Calculated properties

* manganese(III) hydrogen diphosphate (#14): r2SCAN+U shear elastic modulus 36.9 GPa, elastic modulus (E) 84.5 GPa, ν 0.14, density 3.10 g/cm³, bulk modulus 34.1 GPa, universal anisotropic index 0.95
* α′-aluminium hydride: r2SCAN meta-GGA electron band mass 0.58 m_e